Computed values

Crystal  System  Method  Remark  Isotropic hf interaction constant a of ⁶⁹Ga [MHz]  Dipolar hyperfine coupling T(⁶⁹Ga) (A∥ = A_iso + 2T) [MHz]
wurtzite gallium nitride  pair made of gallium-site lithium and the nitrogen vacancy, charge 0, spin 1/2, about Cs symmetry, nucleus: Ga with 4 N at 1.94 to 1.97 Å, 3.08 Å from the atom with the most spin, mean of 2 alike  r2SCAN on HSE06 geometries  this charge is never the stable one; rough, as it's sensitive to the k-mesh; the isotropic part lacks core polarization; in a test radical the isotropic part was over 25% off the all-electron value  31.3  1.67